pair of neutral S and Ga atoms in vacuum, lowest state found, head-on (180° c.m. scattering), c.m. energies by scalar-relativistic CCSD(T) (remark: not checked against measurements) → distance of closest approach r0 at E = 1000 eV 0.4953 Å, distance of closest approach r0 at E = 3000 eV 0.3284 Å